Calculated properties

| Compound | Symmetry | Case | Theory | Result | expt. |
|---|---|---|---|---|---|
| vanadium dioxide | #29 | u: 7.5, double counting: following, kelvin: 600 | PBEsol+DMFT at 600 K with U = 7.5 eV, paramagnetic | PM-state E_gap (DMFT) 0.0 eV; largest long-lived local moment along one axis in paramagnetic DMFT 0.9 μB; largest unscreened (instantaneous) local moment along one axis within DMFT 1.56 μB | VO2 (phase not stated): band gap = 0.6 eV (insulating phase) |
| Sr2NbO3N | #39 | - | r2SCANh | ΔH_f -2.70 eV atom⁻¹ | - |
| CsCuMoSe4 | #82 | - | hybrid DFT (HSE06) | calculated bandgap energy 1.72 eV | - |
| thorium tellurite | #14 | - | hybrid DFT (HSE06) | calculated bandgap energy 5.03 eV | - |
| MnPdSb | P4/nmm | - | DFT (r2SCAN) | mass per unit volume 8.31 g/cm^3; formation energy ΔE_cp relative to the most competing phases 80 meV/atom; cohesive energy per atom 3.69 eV atom⁻¹; electronic density of states at the Fermi level N(E_F) 0.32 per eV per atom | - |
| LaRu3B2 | #191 | - | DFT-PBE | ΔH_f -0.40 eV atom⁻¹ | - |
| BaPbUO6 | P4/nmm | - | DFT (r2SCAN) | ΔH_f -2.54 eV atom⁻¹ | - |
| ZnCoCr4S8 | #216 | - | DFT (r2SCAN) | highest magnetic moment on any atom 2.73 μB; magnetic polarization J 0.43 T; min(E_non-FM) − E_FM -51.3 meV per magnetic atom | - |
| Tl5ScO4 | #12 | - | r2SCAN+rVV10 | mass per unit volume 8.77 g/cm^3; formation energy ΔE_cp relative to the most competing phases 94 meV/atom; cohesive energy per atom 4.13 eV atom⁻¹ | - |
| KLiSe | #129 | - | hybrid DFT (HSE06) | calculated bandgap energy 3.54 eV | - |
| CaLu2HfO6 | #31 | - | hybrid DFT (HSE06) | calculated bandgap energy 4.78 eV | - |
| NaLu2TaO6 | #146 | - | hybrid DFT (HSE06) | calculated bandgap energy 6.36 eV | - |